DFT results

- SrB2O4 in Pbcn, No. 60, strontium-site samarium (SmSr), at the chemical potential limit most favorable to the defect: r2SCAN with HSE06 band edges formation energy at the VBM for charge state +1 -3.79 eV, formation energy at the VBM for charge state 0 1.72 eV, formation energy at the VBM for charge state -1 7.74 eV